First-principles data

Within r²SCAN, S substituting for W at the coincidence interface of tetragonal WSi2(110) with Ta-terminated WC-type TaN(0001) (most stable site, one solute atom per 0.71 nm², matched at 4:9 surface cells, rotated by 0.2°, TaN strained by 3.1% and 2.3%) (remark: an idealized interface, with no sites tried inside the TaN) is found to have a solute-to-nearest-Si distance for the S solute of 2.15 Å, a solute-to-nearest-Ta distance for the S solute of 2.31 Å, a QTAIM charge of the S solute of -1.37 e and a Voronoi atomic volume of segregated S of 14.9 Å^3.

Within HSE06-D3(BJ)//r2SCAN+rVV10, the etch step (*O)3SiF + MeOH(g) → (*O)2SiF(OCH3) + *OH (MeOH breaking the Si-O back bond) on amorphous SiO₂ with a surface OH density of 4.1 nm⁻² (at the silicon atom that originally has one 1.58 Å Si-F bond and 1.60, 1.61 and 1.63 Å Si-O bonds, losing the 1.63 Å bond, 1.45 nm² per cell) (remark: r2SCAN+rVV10 missed its lab check on barriers; one patch of a glass that a learned potential made; one site of one small amorphous model; the reference surface relaxed to a lower form; the surface is metastable, as it has a lower form) is found to have an activation energy E_a with respect to the adsorbed reactant state of 1.48 eV, a saddle-point energy relative to the separated-reactant asymptote of 0.87 eV and an E_a (reverse) of 1.98 eV.

F on O's site in amorphous Ga-Zn oxide (Ga:Zn = 1:1) (at an O site originally bonded to Ga at 1.91 Å, Zn at 1.98 Å, Zn at 2.00 Å, Zn at 2.02 Å) was studied in r²SCAN (remark: a learned potential made the glass; not checked against measurements; one site in one model), where its O vacancy filling energy relative to ½F₂ (q = 0 empty, q = +1 filled, E_F at the CBM, negative if exothermic) equals -5.14 eV and its O vacancy filling energy relative to ½F₂ (q = +2 empty, q = +1 filled, E_F at the CBM, negative if exothermic) equals -4.05 eV.

The reaction Al* + TMEDA(g) → Al(TMEDA)* (TMEDA = tetramethylethylenediamine) at the added Al atom (originally bonded to 5 F) on α-AlF₃(011̄2) decorated with a single added AlF₃ unit (periodic surface cell, 1.92 nm² in area) was studied in ωB97M-V//r2SCAN+rVV10 (remark: not checked against measurements), where its ligand uptake energy (negative = exothermic) equals -2.82 eV.